Calculated properties

a mean-field microkinetic model on optB88-vdW//rev-vdW-DF2 (worse than guessing on published processes) run on thermal ALD of iridium on Ir(111) with IrH(PF3)4 as the precursor, followed by CH3CH2I and then H2, doses: 10 Pa for 2 s then 100 Pa for 10 s then 100 Pa for 10 s, with 5 s purges (remark: this model missed its lab check; no growth of Ir; that may be false, as this functional puts deposition too far uphill) finished: net Ir GPC at 300 °C = 0.067 atoms/nm²